initially clean Au(100) after adsorption of 8.9 Cl atoms per nm² (lateral cell area of 1.34 nm²) was studied in r2SCAN+rVV10 (remark: a rebuilt layer, which a real surface needn't reach; from a provisional projection), where its mean ICOHP of the intact back bonds to Au before the modification (lifted surface Au bonded to 4 Cl of the added atoms) equals -0.83 eV and its mean ICOHP of the intact back bonds to Au after the modification (lifted surface Au bonded to 4 Cl of the added atoms) equals -0.07 eV.